Computed values

Crystal & Space group & System & Method & Result & observed \\
\hline
triclinic BiO4Zr & P-1, no. 2 & - & r2SCANh & mean atomic volume 13.2 Å³ per atom & - \\
eta2-AlCu & C2/m, no. 12 & - & DFT (r2SCAN) & bulk elastic modulus 127 GPa & - \\
tetragonal Hf2Hg & I4/mmm, no. 139 & - & r2SCAN+rVV10 & density 14.57 g cm⁻³; E_hull (compound itself excluded from the hull) -36 meV atom⁻¹; cohesive energy (E_coh) 4.93 eV/atom; total density of states (TDOS) at EF 0.69 per eV per atom & - \\
MgZr6O12 & R-3 & - & r2SCAN+rVV10 & ratio of the second-largest to the largest principal plasma energy 1; solar absorptance of a flat surface 82 %; visible light transmission (VLT) at 10 nm film thickness 91 %; −ε1/ε2 at 1064 nm 0.00; R at 1064 nm 21 %; reflectance difference between polarizations at 1064 nm 7 points & - \\
orthorhombic Cu4Si2Y & Cmmm, no. 65 & (151) surface plane & DFT (r2SCAN) & work function Φ 4.17 eV & - \\
hexagonal PbS6Ta3 & P63/mcm, no. 193 & - & DFT (r2SCAN) & magnetic moment 0.00 μB/atom & - \\
rhombohedral O12Sc6V & R-3, no. 148 & - & DFT (r2SCAN) & mean atomic volume 11.0 Å³ per atom & - \\
delafossite AlCuO2 & R-3m, no. 166 & - & AMSET (on r2SCAN's bands) & μn (photodiode) 107.5 cm² V⁻¹ s⁻¹; hole mobility in the photodiode 12.1 cm² V⁻¹ s⁻¹ & - \\
orthorhombic ordered ZnSe0.75S0.25 & Pmn21, no. 31 & - & r2SCAN+rVV10 with the gap of HSE06, with independent particles & Im(ñ) of the film at 248 nm 0.74; refractive index n of the film at 248 nm 3.45 & - \\
NbReSi & Ima2 & - & DFT (r2SCAN) & width of the hyperbolic energy window 0.00 eV; C* value in CIELAB colour space 3; CIELAB L* 80; a* (CIE 1976 L*a*b*) -2; CIELAB yellow-blue coordinate b* 2; minimum ħω_p over polarizations 1.56 eV & - \\
Zr4CoGa3 & Pmm2 & - & DFT (r2SCAN) & formation energy -0.56 eV/atom & - \\
ThCu2As2 & Pnma & (101) surface & DFT (r2SCAN) & surface energy 1.14 J/m2 & - \\
orthorhombic AgBHg2S4 & Pmn21, no. 31 & - & r2SCAN, static, by perturbation theory & directional maximum of static d_SHG for like polarizations 62.84 pm/V; static Kurtz–Perry coefficient dKP 28.81 pm/V & - \\
orthorhombic ordered In0.5Al0.5N & Pmc21, no. 26 & - & hybrid DFT (HSE06) & computed smallest direct gap 2.54 eV; computed electronic band gap Eg with SOC included 2.54 eV & In0.5Al0.5N (alloy, wurtzite, P63mc): optical gap 2.56 eV (film, sputtered on sapphire, degenerate n-type 10^20-10^21 cm-3, Burstein-Moss shifted) \\
tetragonal Sn4TcTi & I422, no. 97 & - & DFT (r2SCAN) & computed Eg 0.00 eV & - \\
cristobalite-type BO4P & I-4, no. 82 & - & G0W0@r2SCAN & computed min. direct gap (G0W0, incl. SOC) 11.40 eV; computed energy difference between the lowest direct and fundamental quasiparticle gaps (G₀W₀ including spin–orbit coupling) 0.17 eV & - \\